Computed values

crystal & space group & theory & bulk modulus [GPa] \\
\hline
La2AlCd & P4/mmm & DFT-HSE06 & 48 \\
orthorhombic Zr2NiP & Amm2 & PET-OMat-S (machine-learned potential) & 150 \\
orthorhombic Mg2BeSTe2 & Imm2 & DFT-PBEsol & 49 \\
triclinic ordered Nb4Mo0.5W0.5 & P-1 & DFT-r2SCAN & 193 \\